First-principles data

| Formula | Case | Functional | Remark | Transition level above valence band of 4H-SiC (+2/0) [eV] | Transition level above valence band of 4H-SiC (+1/0) [eV] |
|---|---|---|---|---|---|
| vacancy on an O site near the interface of SiO₂ with polar-face 4H-SiC (structure model 3) | 4.4 Å into amorphous SiO₂ from interface 2 (C face, (000-1), of 4H-SiC), site bonded to 2 Si | TASK | one site in one model; one charge is only metastable; the same calculation in HSE06 missed its lab check | -0.92 | -1.89 |